Ca1 Eu4 F10 (Immm, No. 71), 151Eu Mössbauer resonance by r2SCAN meta-GGA → mean isomer shift δ with respect to EuF3 -15.0 mm/s
Eu(H2PO4)2 (P1), 151Eu Mössbauer spectrum by r²SCAN+rVV10 → mean isomer shift δ with respect to EuF3 -14.7 mm/s
Eu5 O15 Ta4 (P-3m1, No. 164), 151Eu Mössbauer resonance by r2SCAN meta-GGA → mean isomer shift δ with respect to EuF3 -13.1 mm/s
Eu3 Fe1 O6 (Cmc2_1, No. 36), 151Eu Mössbauer resonance by r2SCAN meta-GGA → mean isomer shift δ with respect to EuF3 1.5 mm/s
C1 Eu1 F1 O3 (C2, No. 5), 151Eu Mössbauer resonance by r2SCAN meta-GGA → mean isomer shift δ with respect to EuF3 -1.0 mm/s
Eu2 P3 Zn2 (C2/m, No. 12), 151Eu Mössbauer resonance by r2SCAN meta-GGA → mean isomer shift δ with respect to EuF3 -9.7 mm/s
Al1 Eu2 Na1 P3 (C2/m, No. 12), 151Eu Mössbauer resonance by r2SCAN meta-GGA → mean isomer shift δ with respect to EuF3 -10.3 mm/s
Br1 Eu2 O2 (C2/m, No. 12), 151Eu Mössbauer resonance by r2SCAN meta-GGA → mean isomer shift δ with respect to EuF3 -5.1 mm/s
Eu3 O6 Si1 (Cmc2_1, No. 36), 151Eu Mössbauer resonance by r2SCAN meta-GGA → mean isomer shift δ with respect to EuF3 -3.0 mm/s
Eu1 K2 O3 (C2/c, No. 15), 151Eu Mössbauer resonance by r2SCAN meta-GGA → mean isomer shift δ with respect to EuF3 5.6 mm/s
Eu2SiN3 (Cmce), 151Eu Mössbauer spectrum by r2SCAN meta-GGA → mean isomer shift δ with respect to EuF3 -5.2 mm/s
Eu4 I6 O1 (P6_3mc, No. 186), 151Eu Mössbauer resonance by r²SCAN+rVV10 → mean isomer shift δ with respect to EuF3 -13.6 mm/s
Eu3 Np1 O7 (P-1, No. 2), 151Eu Mössbauer resonance by r2SCAN meta-GGA → mean isomer shift δ with respect to EuF3 -3.2 mm/s
Am1 Eu3 Mn2 O8 (Amm2, No. 38), 151Eu Mössbauer resonance by r2SCAN meta-GGA → mean isomer shift δ with respect to EuF3 -7.1 mm/s
KEu2TaO6 (C2/m), 151Eu Mössbauer spectrum by r2SCAN meta-GGA → mean isomer shift δ with respect to EuF3 1.0 mm/s
Eu2 Pb1 (Pnma, No. 62), 151Eu Mössbauer resonance by r2SCAN meta-GGA → mean isomer shift δ with respect to EuF3 -9.0 mm/s
Eu5 Pt4 (Pnma, No. 62), 151Eu Mössbauer resonance by r2SCAN meta-GGA → mean isomer shift δ with respect to EuF3 -4.8 mm/s
Bi1 Eu2 Fe1 O7 (Imma, No. 74), 151Eu Mössbauer resonance by r2SCAN meta-GGA → mean isomer shift δ with respect to EuF3 -1.1 mm/s
Al1 C4 Eu2 Li1 N8 (C2/c, No. 15), 151Eu Mössbauer resonance by r2SCAN meta-GGA → mean isomer shift δ with respect to EuF3 -12.8 mm/s
B3 Eu5 F1 O9 (Pnma, No. 62), 151Eu Mössbauer resonance by r2SCAN meta-GGA → mean isomer shift δ with respect to EuF3 -13.3 mm/s
C7H13EuN2O12 (P-1, No. 2), 151Eu Mössbauer resonance by r²SCAN+rVV10 → mean isomer shift δ with respect to EuF3 1.3 mm/s
Eu3 Gd1 O16 P4 (Cm, No. 8), 151Eu Mössbauer resonance by r2SCAN meta-GGA → mean isomer shift δ with respect to EuF3 1.1 mm/s
Eu4 Mg1 O12 Ti3 (P-1, No. 2), 151Eu Mössbauer resonance by r2SCAN meta-GGA → mean isomer shift δ with respect to EuF3 -6.0 mm/s
Eu2GeS4 (P21/m), 151Eu Mössbauer spectrum by r2SCAN meta-GGA → mean isomer shift δ with respect to EuF3 -13.2 mm/s
Eu1 Ge1 S4 Zn1 (Fddd, No. 70), 151Eu Mössbauer resonance by r2SCAN meta-GGA → mean isomer shift δ with respect to EuF3 -12.0 mm/s
Bi1 Eu3 O16 V4 (C222, No. 21), 151Eu Mössbauer resonance by r2SCAN meta-GGA → mean isomer shift δ with respect to EuF3 1.5 mm/s
Eu3 N7 P3 (P2/c, No. 13), 151Eu Mössbauer resonance by r2SCAN meta-GGA → mean isomer shift δ with respect to EuF3 -12.4 mm/s
Eu2 Ge1 Mo1 O8 (I-4, No. 82), 151Eu Mössbauer resonance by r2SCAN meta-GGA → mean isomer shift δ with respect to EuF3 1.4 mm/s
EuAl (Pmmn), 151Eu Mössbauer spectrum by r2SCAN meta-GGA → mean isomer shift δ with respect to EuF3 -7.1 mm/s
Eu1 Ga1 Ge1 (P6_3/mmc, No. 194), 151Eu Mössbauer resonance by r2SCAN meta-GGA → mean isomer shift δ with respect to EuF3 -9.6 mm/s
LiEu3SiO4Cl3 (Pmna), 151Eu Mössbauer spectrum by r2SCAN meta-GGA → mean isomer shift δ with respect to EuF3 -13.9 mm/s